Relaxed structures from a DFT study of the gas-phase ligand exchange SiHCl2CH3 + Al(CH3)3 → SiCl2(CH3)2 + AlH(CH3)2

They can include metastable forms and fragments. Learned potentials proposed many of the starting structures.

The products' complex (1 Al, 4 C, 2 Cl, 13 H and 1 Si atoms, singlet), relaxed in ωB97X-D3(BJ):
21
pbc="F F F"
C 1.71 -0.812 1.522
H 1.91 0.083 2.129
H 2.314 -1.644 1.916
H 2.006 -0.616 0.482
Si -0.073 -1.266 1.606
H 0.432 -0.47 -1.449
Cl -0.601 -1.568 3.564
Cl -1.213 0.412 1.039
Al -0.182 0.996 -1.225
C -0.63 -2.7 0.595
H -1.708 -2.872 0.73
H -0.423 -2.512 -0.468
H -0.09 -3.606 0.913
C -1.849 1.448 -2.146
H -2.557 0.602 -2.177
H -1.651 1.739 -3.193
H -2.367 2.3 -1.672
C 1.05 2.397 -0.626
H 1.622 2.804 -1.48
H 1.788 2.038 0.11
H 0.512 3.247 -0.171
